Simulation summary

tetragonal AgCuSn (space group I4/mmm) (-1% uniaxial deformation along [110]) was studied in DFT-PBE, where its calculated band gap equals 0.00 eV.
Within PBEsol+D3(BJ), In7P4As3 (space group Cm) (-1.2% biaxial strain in the (001) plane) is found to have an energy relative to the unstrained cell of 2.965 meV/atom and a mean in-plane stress, positive in tension of -1.534 GPa.